First-principles data

Within DFT-PBEsol, Fe<sub>Ti</sub><sup>×</sup> in quaternary Heusler TiFeCoSn (32 atoms/cell) is found to have a density of states within about 0.4 eV of the Fermi energy of 0.645 states/eV per atom, a spin polarisation near the Fermi level of 34.23 %, a total spin moment m<sub>s</sub> of the cell of 12.11 μ_B and a maximum local spin moment of 2.814 μ_B.
Within rMGGAC, La<sub>2</sub>Ir<sub>3</sub>RhSi<sub>4</sub> (C222) is found to have a density of states within about 0.4 eV of the Fermi energy of 0.359 states/eV per atom.
MgZnSn (Cmc2<sub>1</sub>) was studied in r2SCAN+rVV10 (remark: doubtful), where its density of states within about 0.4 eV of the Fermi energy equals 0.212 states/eV per atom.
Bi<sub>Si</sub> in D88 Ti<sub>5</sub>Si<sub>3</sub> (1 in every 18 substituted) was studied in DFT-HSE06, where its density of states within about 0.4 eV of the Fermi energy equals 0.428 states/eV per atom.
Within DFT-PBEsol, a neutral Hf interstitial in HfPd9Bi2 (P4/mmm) (24-atom cell) is found to have a density of states within about 0.4 eV of the Fermi energy of 0.504 states/eV per atom.
A neutral B interstitial in Y8Bi3SbTe4 (R-3m) (32-atom cell) was studied in DFT (LDA), where its density of states within about 0.4 eV of the Fermi energy equals 0.406 states/eV per atom.
Within HSE06+D3(BJ), Hf<sub>Ti</sub> in 1T-TiSe<sub>2</sub> (1 in every 9 substituted) is found to have a density of states within about 0.4 eV of the Fermi energy of 0.151 states/eV per atom.
Within DFT-r2SCAN, Pt12Sn3Pb (Im-3m) is found to have a density of states within about 0.4 eV of the Fermi energy of 0.319 states/eV per atom and a mixing enthalpy with respect to Pm-3m Pt<sub>3</sub>Sn and Pm-3m Pt<sub>3</sub>Pb of 1.051 meV/atom.
Within r2SCAN+SOC, Sr<sub>4</sub>CaAl<sub>9</sub> (R-3m) is found to have a density of states within about 0.4 eV of the Fermi energy of 0.409 states/eV per atom.
Hf<sub>4</sub>Ni<sub>3</sub>P<sub>8</sub> (P-4m2) was studied in DFT (LDA), where its density of states within about 0.4 eV of the Fermi energy equals 0.394 states/eV per atom.
Within LDA (VWN), Hf<sub>Ti</sub> (next to 6 Ga and 6 Ti) in Ti<sub>2</sub>Ga (Cmcm) (x_Hf = 12.5%) is found to have a density of states within about 0.4 eV of the Fermi energy of 1.052 states/eV per atom.
Within DFT-PBEsol, Cl<sub>Se</sub> (site 1 of 3) in La<sub>6</sub>BiSe<sub>5</sub> (C2/m) (1 in every 15 substituted) is found to have a density of states within about 0.4 eV of the Fermi energy of 0.590 states/eV per atom.
Within DFT-r2SCAN, Mn<sub>V</sub> (site 1 of 4) in HfNbV<sub>2</sub>C<sub>4</sub> (R3m) (x_Mn = 25%) is found to have a density of states within about 0.4 eV of the Fermi energy of 0.372 states/eV per atom, a spin polarisation near the Fermi level of -9.68 % and a maximum local spin moment of 2.552 μ_B.
Within DFT (LDA), Bi<sub>Te</sub> (site 1 of 3) in a sheet of V<sub>2</sub>Te<sub>3</sub> (x_Bi = 16.7%) is found to have a density of states within about 0.4 eV of the Fermi energy of 0.682 states/eV per atom.
Within HLE17, Sb<sub>Cu</sub><sup>×</sup> in PdCu<sub>4</sub>Sb (F-43m) (24 atoms/cell) is found to have a density of states within about 0.4 eV of the Fermi energy of 0.254 states/eV per atom.
Within DFT-HSE06, Ti<sub>In</sub><sup>×</sup> in MgTiPdIn (P4mm) (32 atoms/cell) is found to have a density of states within about 0.4 eV of the Fermi energy of 0.535 states/eV per atom.
Sr<sub>2</sub>IrPt<sub>3</sub>Ge<sub>4</sub> (P-4m2) was studied in DFT-PBEsol, where its density of states within about 0.4 eV of the Fermi energy equals 0.443 states/eV per atom.
Mo3Co (Pm-3n) was studied in r2SCAN-L, where its density of states within about 0.4 eV of the Fermi energy equals 1.023 states/eV per atom, its spin polarisation near the Fermi level equals -19.56 % and its maximum local spin moment equals 1.193 μ_B.
Within DFT-HSE06, N<sub>i</sub><sup>×</sup> in Ba<sub>2</sub>Rh<sub>5</sub>Ge<sub>4</sub> (Fmmm) (33 atoms/cell) is found to have a density of states within about 0.4 eV of the Fermi energy of 0.295 states/eV per atom.
Sr<sub>i</sub><sup>×</sup> in Sr<sub>3</sub>RhN<sub>3</sub> (P6<sub>3</sub>/m) (28 atoms/cell) was studied in DFT-r2SCAN, where its density of states within about 0.4 eV of the Fermi energy equals 0.554 states/eV per atom.
Zr<sub>Hf</sub> in MgHfPd<sub>2</sub> (Fm-3m) (1 in every 8 substituted) was studied in SG4, where its density of states within about 0.4 eV of the Fermi energy equals 0.601 states/eV per atom.
Hf<sub>14</sub>ReTe<sub>10</sub> (I4/m) was studied in r2SCAN+rVV10, where its density of states within about 0.4 eV of the Fermi energy equals 0.401 states/eV per atom.
Hf<sub>Zr</sub> (next to 3 C and 3 N) in Zr<sub>2</sub>TiCN<sub>2</sub> (P3m1) (1 in every 8 substituted) was studied in DFT-r2SCAN, where its density of states within about 0.4 eV of the Fermi energy equals 0.318 states/eV per atom.
Ca<sub>La</sub><sup>×</sup> (site 1 of 2) in CaLa<sub>4</sub>Ag<sub>5</sub> (P4/mmm) (40 atoms/cell) was studied in SG4, where its density of states within about 0.4 eV of the Fermi energy equals 0.959 states/eV per atom.
Within r2SCAN+SOC, Y<sub>5</sub>Pd<sub>2</sub>Ag (Fmmm) is found to have a density of states within about 0.4 eV of the Fermi energy of 1.013 states/eV per atom.
Within r2SCAN+rVV10, Fe<sub>5</sub>Pt<sub>6</sub>Ni (Cmmm) is found to have a density of states within about 0.4 eV of the Fermi energy of 0.594 states/eV per atom, a spin polarisation near the Fermi level of -54.77 % and a maximum local spin moment of 3.444 μ_B.
Pb substituting for Mg (next to 12 Mg) in Mg14YMn (P-6m2) (1 in 42) was studied in DFT-HSE06, where its density of states within about 0.4 eV of the Fermi energy equals 0.401 states/eV per atom, its spin polarisation near the Fermi level equals -5.44 % and its maximum local spin moment equals 4.423 μ_B.
Within DFT (LDA), a neutral Ag-on-Ir antisite (14-fold site) in Sc4Ir3Ag (R-3m) (32-atom cell) is found to have a density of states within about 0.4 eV of the Fermi energy of 0.502 states/eV per atom.
Within DFT-r2SCAN, Nb substituting for Pd in Pd2In3 (P-3m1) (8.33% Nb) is found to have a density of states within about 0.4 eV of the Fermi energy of 0.357 states/eV per atom.
Within r2SCAN+rVV10, Ni<sub>Mn</sub> in CaMn<sub>4</sub>Al<sub>8</sub> (I4/mmm) (x_Ni = 25%) is found to have a density of states within about 0.4 eV of the Fermi energy of 0.437 states/eV per atom, a spin polarisation near the Fermi level of -29.54 %, a total spin moment m<sub>s</sub> of the cell of 8.84 μ_B and a maximum local spin moment of 3.212 μ_B.
B<sub>i</sub><sup>×</sup> in BaMgGa<sub>3</sub> (I-4m2) (25 atoms/cell) was studied in r2SCAN+SOC, where its density of states within about 0.4 eV of the Fermi energy equals 0.336 states/eV per atom.
Within SCAN+rVV10, Ti<sub>V</sub> in V<sub>2</sub>Cl<sub>3</sub>Br<sub>3</sub> (P-62m) (x_Ti = 16.7%) is found to have a density of states within about 0.4 eV of the Fermi energy of 0.424 states/eV per atom, a spin polarisation near the Fermi level of 99.47 %, a total spin moment m<sub>s</sub> of the cell of 11 μ_B and a maximum local spin moment of 2.129 μ_B.